Computed values

Na₂LaYSe₄ (P2/m), As substitutional on Se (As_Se) (next to 1 La, 3 Na and 2 Y), substituted fraction x = 1/16 | DFT (r2SCAN) | lattice constant a 7.347 Å | lattice constant b 4.258 Å | lattice constant c 7.372 Å | mean distance from the doped site to its 6 nearest neighbours 3.029 Å | change in volume per atom 0.220 %
UNi₂Ge₂ (I4/mmm), Nb substitutional on U (Nb_U), substituted fraction x = 1/6 | DFT (PBEsol) | lattice constant a 3.944 Å | lattice constant c 9.731 Å | mean distance from the doped site to its 16 nearest neighbours 3.062 Å | change in volume per atom -1.689 %
NaO (P6₃/mmc) | DFT (PBEsol) | lattice constant a 3.705 Å | lattice constant c 8.342 Å | density 2.611 g/cm³ | mean distance to the nearest neighbour 1.970 Å | mean distance from Na to its 6 nearest neighbours 2.392 Å [measured: NaO (hexagonal, P-62m): density = 2.6 g/cm³]
chalcopyrite CuAlSe₂, Sb substitutional on Se (Sb_Se), substituted fraction x = 1/16 | DFT (r2SCAN) | lattice constant a 5.605 Å | lattice constant c 11.19 Å | mean distance from the doped site to its 4 nearest neighbours 2.548 Å | change in volume per atom 1.627 %